Within vdW-DF-C09, Cd at the Ti position (Cd<sub>Ti</sub>) in Ti<sub>3</sub>Pt [Pm-3n] (with 8.33% cadmium) is found to have an electronic density of states near the Fermi level (within about 0.4 eV) of 1.162 states/eV per atom.
Within r2SCAN, neutral interstitial P (P<sub>i</sub>) in HfPTe [C2/m] (calculated in a cell of 30 atoms) is found to have an electronic density of states near the Fermi level (within about 0.4 eV) of 0.230 states/eV per atom.
Within HSE06, the (100) surface of In<sub>4</sub>GaAs<sub>2</sub>Sb<sub>3</sub> [I-4m2] (d<sub>slab</sub> = 4.4 Å) is found to have an ionization potential of 5.03 eV.
Within PBEsol, Ca4MnCoTa2O12 [P-1] (remark: doubtful) is found to have a cell volume per atom of 11.2 Å3/atom.
Within HSE06, the point defect Si_Al (site 1 of 2) in montebrasite (LiHAlPO5) (1 in 4) is found to have a ΔE<sub>sub</sub> of 5.99 eV.
Within HSE06, the (010) surface of Ga2AlB2P5 [Cm] (5.3 Å film) is found to have an ionization potential of 5.84 eV.
The (110) surface of HfTiMoCu [P4mm] (d<sub>slab</sub> = 9.1 Å) was studied in PBEsol, where its E<sub>vac</sub> − E<sub>F</sub> equals 4.44 eV.
Li at the Ni position (Li<sub>Ni</sub>) in Rh<sub>2</sub>PtNi [P4/mmm] (on 1 of 8 sublattice sites) was studied in r2SCAN, where its ΔE<sub>sub</sub> equals -0.54 eV.
The (100) surface of Ba2Au2Sn [Immm] (7.1 Å film) was studied in HSE06 (remark: doubtful: it includes the strain energy of another functional's geometry), where its surface energy per unit area equals 0.57 J/m².
Ba2SrRuSb2O6 [P-3m1] was studied in MACE-MPA-0 (machine-learned potential), where its compression modulus equals 66 GPa.
Within HISS, the (010) surface of NaTmS<sub>2</sub>O<sub>8</sub> [P2<sub>1</sub>/m] (d<sub>slab</sub> = 3.4 Å) is found to have a highest spin magnetic moment among all atomic sites of 1.970 Bohr magnetons.
Within PBEsol, LuPd<sub>4</sub> [I4/m] is found to have a ΔE<sub>f</sub> of -0.65 eV atom⁻¹.
Na substituting for Sn in Ti3Sn [Pm-3m] (1 in 8) was studied in r2SCAN+SOC, where its electronic density of states near the Fermi level (within about 0.4 eV) equals 1.273 states/eV per atom.
Sb at the Zn position (Sb<sub>Zn</sub>) (site 1 of 5) in MgZn<sub>5</sub>SSe<sub>5</sub> [Cm] (on 1 of 15 sublattice sites) was studied in vdW-DF2, where its total spin magnetic moment of the cell equals 0.984 Bohr magnetons and its highest spin magnetic moment among all atomic sites equals 0.267 Bohr magnetons.
Within MACE-MPA-0 (machine-learned potential), H at the O position (H<sub>O</sub>) (next to 2 Zr) in Ruddlesden-Popper Ba<sub>2</sub>ZrO<sub>4</sub> (on 1 of 20 sublattice sites) is found to have a ΔE<sub>sub</sub> of 4.37 eV.
Hg substituting for Al in AuAlS2 [Ibam] (1 in 8) was studied in r2SCAN-L (remark: doubtful: it includes the strain energy of another functional's geometry), where its ΔE<sub>sub</sub> equals 3.44 eV.